Calculated properties

At the LAK on r²SCAN geometries level, SnO2 (P42/mnm) heavily doped with Ti to 1.1×10²¹ cm⁻³ (4.17% substitution of Sn) (non-SOC calculation, ordered array of neutral impurities, host at its undoped r2SCAN lattice constants) (remark: not checked against measurements) shows a mean energy of the second-lowest Ti d level in the conduction band (above the valence band edge) of 3.63 eV, a bottom of the second-lowest Ti d level in the conduction band (above the valence band edge) of 3.51 eV, a top of the second-lowest Ti d level in the conduction band (above the valence band edge) of 3.74 eV, a filling of the second-lowest Ti d level in the conduction band of 0.0 % and a share on Ti of the second-lowest Ti d level in the conduction band of 80 %.